First-principles data

cubic LiPbF3 (space group Pm-3m, #221), (1 0 0) face
functional: r2SCAN
remark: may be polar
E_surf: 1.3 J m-2

4H-PbI2 (space group P63mc)
functional: r2SCAN+rVV10
density: 6.01 g/cm³
ΔE vs. competing phases: -732 meV atom⁻¹
cohesion energy: 2.74 eV per atom
measured: PbI2 (P-3m1): cohesive energy 139.7 kcal/mol; PbI2 (hexagonal (brucite type), P-3m1): density 6.16 g/cm³